At the r²SCAN level, a (10-10)-oriented CrTiC surface [P-62m] (outermost layer Ti, subsurface C) shows a tensile surface stress averaged over directions of 1.7 N/m.